DFT results

hydroxylated cubic bixbyite In₂O₃(111) (3.4 bridging OH/nm²), surface In atom (bonded to 5 O; 1.3 Å below the adsorbate-free surface's top heavy atom) beside the adsorbed product of the step O-H* + ZrCp(NMe2)3 → O-Zr(C5H5)(NMe2)2* + HNMe2, adsorbed at a surface density of 0.56 × 10¹⁴ per cm²; HSE06 ΔSCF on r2SCAN+rVV10 geometries (remark: its lab check passed, but had no case like this; its calibration, in a metal, may not carry over; the product may have lower forms); EB(In 3d5/2) (adsorbate-free surface E_vac = 0, calibrated to one experimental line): 448.46 eV